| crystal | system | method | remark | transition level above valence band of amorphous InGaZnO4 (+1/0) [eV] | transition level below conduction band of amorphous InGaZnO4 (+1/0) [eV] | transition level above valence band of amorphous SiO2 (+1/0) [eV] | transition level below conduction band of amorphous SiO2 (+1/0) [eV] |
|---|---|---|---|---|---|---|---|
| near-interfacial V_O in model 2 of an amorphous SiO2/InGaZnO4 bilayer, both layers amorphous | distance to interface 2 = 3.0 Å, in a-SiO2, Si coordination number 2 | HSE | one site in one model; a metastable level; a nearby site is lower; a lower state of another sort isn't counted; this method missed its lab check | 1.90 | 0.72 | 2.80 | 4.68 |